Compound  System  Functional  Remark  Ground-state Bader charge of Zn [e]  QTAIM charge of Zn in the presence of the core hole, including the hole's charge [e]
bare a-InGaZnO4 surface  surface Zn atom (bonded to 3 O, and to N of the adsorbate; 1.7 Å below the adsorbate-free surface's top heavy atom) beside intact adsorbed N2O, θ = 0.86 nm⁻²  r2SCAN on r2SCAN+rVV10 geometries  one small patch, and a learned potential made the glass  1.31  1.91